Computed values

crystal & theory & result \\
\hline
cubic Pt(111) grown on cubic MgAl$_2$O$_4$(111), coincidence cell 3 & r²SCAN+rVV10 & minimum atom–atom distance between film and substrate 2.22 Å; interfacial dipole 3.94 eV \\
cubic Cu(100) grown on tetragonal Nd$_2$O$_2$Te(103) & r²SCAN+rVV10 & minimum atom–atom distance between film and substrate 2.04 Å; interfacial dipole 1.36 eV \\
cubic Cu(110) grown on hexagonal CdSe(11$\bar{2}$0) & r²SCAN+rVV10 & minimum atom–atom distance between film and substrate 2.50 Å; interfacial dipole 0.0427 eV \\
cubic Ag(110) grown on orthorhombic BeSiN$_2$(010) & r²SCAN+rVV10 & minimum atom–atom distance between film and substrate 2.36 Å; interfacial dipole -0.574 eV \\
cubic Ag(100) grown on cubic Cu$_3$VSe$_4$(100) & r²SCAN+rVV10 & minimum atom–atom distance between film and substrate 2.58 Å \\
cubic Nb(110) grown on tetragonal Li$_2$CN$_2$(101) & r²SCAN+rVV10 & minimum atom–atom distance between film and substrate 2.34 Å; interfacial dipole 2.51 eV \\
trigonal PtTe$_2$(0001) grown on monoclinic NdNbO$_4$(010) & r²SCAN+rVV10 & minimum atom–atom distance between film and substrate 3.04 Å; interfacial dipole -0.214 eV \\
tetragonal Hf$_2$Ge(112) grown on orthorhombic LaGaO$_3$(110) & r²SCAN+rVV10 & minimum atom–atom distance between film and substrate 1.96 Å; interfacial dipole 0.542 eV \\
hexagonal AcBr$_3$(10$\bar{1}$0) grown on trigonal SiO$_2$(10$\bar{1}$0), coincidence cell 3 & r²SCAN+rVV10 & minimum atom–atom distance between film and substrate 2.20 Å \\
cubic Cu(111) grown on orthorhombic BeSiN$_2$(100) & r²SCAN+rVV10 & minimum atom–atom distance between film and substrate 2.08 Å; interfacial dipole 0.174 eV \\
tetragonal MnIr(110) grown on orthorhombic Sb$_2$S$_3$(100) & r²SCAN+rVV10 & minimum atom–atom distance between film and substrate 2.23 Å; interfacial dipole -0.549 eV \\
cubic Pt(100) grown on orthorhombic BiCuS$_2$(001), coincidence cell 2 & r²SCAN+rVV10 & minimum atom–atom distance between film and substrate 2.27 Å; interfacial dipole 0.448 eV \\
trigonal Sc$_2$C(0001) grown on hexagonal CdSe(0001)A & r²SCAN+rVV10 & minimum atom–atom distance between film and substrate 2.61 Å; interfacial dipole 0.281 eV \\
cubic Al(111) grown on tetragonal CdAs$_2$(110) & r²SCAN+rVV10 & minimum atom–atom distance between film and substrate 2.64 Å; interfacial dipole 0.253 eV \\
hexagonal C(0001) grown on GaSe(0001) [P6$_3$/mmc] & r²SCAN+rVV10 & minimum atom–atom distance between film and substrate 3.57 Å; interfacial dipole -0.223 eV \\
monoclinic TaSb$_2$(001) grown on hexagonal ZnO(11$\bar{2}$0) & r²SCAN+rVV10 & minimum atom–atom distance between film and substrate 1.98 Å; interfacial dipole -0.851 eV \\